DFT results

* AlFeLa2O6 [R-3, #148], ion: H, by: interstitial, directions: 3: r2SCAN+U (on a learned potential's structures, which DFT didn't relax again where its forces were small, with any size correction from that potential's own relaxations) migration barrier for interstitial H in all three directions 0.25 eV